Si–H bond-breaking reaction of SiH2(SiH3)–H, a cluster model for Si, with F⁻(aq), extra explicit waters: 3, etchant: 1 M, mechanism: associative
functional: DLPNO-CCSD(T)/CBS//B3LYP-D4 plus ωB97M-V/SMD solvation
remark: this method missed its lab check; the change with temperature is unreliable
log10 of the Eyring rate per bond in s⁻¹ (80 °C, 1 mol/L of etchant): -6.7

aqueous Ga(OH)F(H2O)-OGa(OH)2(H2O) + HF reaction (Ga–O cleavage, Ga2O3 cluster model), 3 added explicit waters, c(etchant) = 1 mol/L, via initial addition of the new group to the metal
functional: ωB97M-V/C-PCM//B3LYP-D4
remark: this method missed its lab check; the change with temperature is unreliable; the metal has fewer neighbors than in many solids, so may react far more easily than its film; the metal may hold too few waters; ωB97M-V's barriers on metals are below measured ones; forms with a further bridge, which can be much lower, were left out
log10 of the Eyring rate per bond in s⁻¹ (80 °C, 1 mol/L of etchant): 6.6

hydrolysis of the Si-Si bond in SiH2F-SiH3 (a cluster model of silicon) in aqueous solution, 3 additional explicit water molecules, pure water, associative mechanism
functional: r²SCAN-D4/SMD//B3LYP-D4
remark: this method missed its lab check; the change with temperature is unreliable; the vibrations don't confirm a saddle
log10 of the Eyring rate per bond in s⁻¹ (80 °C, in pure water): -0.8
log10 of the Eyring rate per bond in s⁻¹ (160 °C, in pure water): 0.3

aqueous cleavage of the Si-O bond of Si(OH)2-O in the ring Si(OH)2O(SiH2O)3 (a cluster model of SiO2) by water (helped by H3PO4), extra explicit waters: 3, etchant: 1 M, mechanism: associative
functional: ωB97M-V/C-PCM//B3LYP-D4
remark: this method missed its lab check; the change with temperature is unreliable
log10 of the Eyring rate per bond in s⁻¹ (80 °C, 1 mol/L of etchant): -4.7
log10 of the Eyring rate per bond in s⁻¹ (160 °C, 1 mol/L of etchant): -3.8